K2PbO2 [P-1], (010) surface, ending in Pb over K, from the bulk band edges; DFT-r2SCAN; IP 3.6 eV